Calculated properties

With PET-MAD-S 1.6 (machine-learned potential), we obtain for RuPd3Ge4 (Pm) (+3% biaxial strain in the (001) plane, other dimensions held) an energy relative to the unstrained cell of 23.64 meV/atom and a mean in-plane stress, positive in tension of 7.509 GPa.

Calculations on SrMnSb2 (P4/nmm) (+1.5% biaxial strain in the (001) plane) with PET-OMat-S (machine-learned potential) yield an energy relative to the unstrained cell of 2.550 meV/atom and a mean in-plane stress, positive in tension of 0.969 GPa.

Calculations on wurtzite cadmium telluride (P63mc) (-1.6% biaxial strain in the (10-10) plane) with bond-order (force field) yield an energy relative to the unstrained cell of 3.478 meV/atom and a mean in-plane stress, positive in tension of -1.015 GPa.

Calculations on wurtzite-stannite copper zinc germanium sulfide (Pmn21) (-1.6% uniaxial strain along [010]) with MACE-MPA-0+D3(BJ) (machine-learned potential) yield an energy relative to the unstrained cell of 1.206 meV/atom and a uniaxial stress, positive in tension of -1.306 GPa.

Calculations on In2B2PAs3 (Cm) (+1.5% biaxial strain in the (010) plane, other dimensions held) with GGA-PBEsol yield an energy relative to the unstrained cell of 5.549 meV/atom and a mean in-plane stress, positive in tension of 3.036 GPa.

With r²SCAN, we obtain for NbMoCr3C2 (Cm) (-1% uniaxial strain along [001]) an energy relative to the unstrained cell of 0.614 meV/atom and a uniaxial stress, positive in tension of -1.641 GPa.

With WC, we obtain for indium nitride (InN) (+2.25% biaxial strain in the (0001) plane) an energy relative to the unstrained cell of 11.18 meV/atom and a mean in-plane stress, positive in tension of 5.287 GPa.

Calculations on Sn5S2Se2Te (R3m) (-0.8% biaxial strain in the (10-10) plane) with MACE-MPA-0 (machine-learned potential) (remark: doubtful: the cells may differ in a second way, such as a distortion that only some of them made, so their differences needn't come from the stated change) yield an energy relative to the unstrained cell of -0.511 meV/atom and a mean in-plane stress, positive in tension of -0.263 GPa.

With PET-OMAD-S (machine-learned potential), we obtain for CuAlSiTe4 (I-4) (-3% biaxial strain in the (001) plane) an energy relative to the unstrained cell of 6.618 meV/atom and a mean in-plane stress, positive in tension of -1.286 GPa.

Calculations on Cd2Hg3S2Se3 (Cm) (-3.6% biaxial strain in the (100) plane, other dimensions held) with Stillinger-Weber (force field) yield an energy relative to the unstrained cell of 30.30 meV/atom and a mean in-plane stress, positive in tension of -5.370 GPa.

Calculations on ordered Sc0.2Al0.8N (Immm) (-3.6% biaxial strain in the (001) plane, other dimensions held) with GGA-PBEsol (remark: doubtful: two programs disagree under PBEsol) yield an energy relative to the unstrained cell of 50.43 meV/atom.

Calculations on Hf3Ga2 (P4/mbm) (+3% biaxial strain in the (001) plane) with HISS (remark: doubtful) yield an energy relative to the unstrained cell of 3.484 meV/atom.

With GGA-PBEsol, we obtain for Cu4Al (P213) (+2% biaxial strain in the (110) plane, other dimensions held) an energy relative to the unstrained cell of 9.079 meV/atom and a mean in-plane stress, positive in tension of 5.823 GPa.

Calculations on hexalithium uranate (Li6UO6) (R-3m) (+3% uniaxial strain along [1-100], other dimensions held) with MACE-MPA-0 (machine-learned potential) yield an energy relative to the unstrained cell of 5.285 meV/atom and a uniaxial stress, positive in tension of 4.643 GPa.

Calculations on Sn4S6SeTe (R3m) (+3.6% shear strain between [11-20] and [0001]) with r²SCAN yield an energy relative to the unstrained cell of 2.697 meV/atom and a shear stress of 0.941 GPa.

Calculations on Na3GaI4 (I4/mmm) (+3% uniaxial strain along [110], other dimensions held) with AM05 yield an energy relative to the unstrained cell of 2.473 meV/atom and a uniaxial stress, positive in tension of 0.728 GPa.